{"formula": "Y3InN4", "sg": "Cmmm, #65", "xc": "PET-OMat-S+D3(BJ) (machine-learned potential)", "formation energy [eV per atom]": -1.42}
{"formula": "GeBi3SbTe7", "sg": "P3m1, #156", "case": "biaxially strained by +1.2% in the (0001) plane", "xc": "GLLB-SC", "CBM effective mass [m₀]": 0.15}
{"formula": "ZrZn2Ge", "sg": "P4/mmm, #123", "xc": "PBEsol", "mean atomic volume [Å^3/atom]": 16.1}
{"formula": "CaI2", "sg": "Pnnm", "case": "+1.6% uniaxial strain along [010], other dimensions held", "experimental value": "unstrained CaI2 (P-3m1): band gap 6.0 eV", "xc": "HSE06@PBE", "calculated bandgap energy [eV]": 4.63}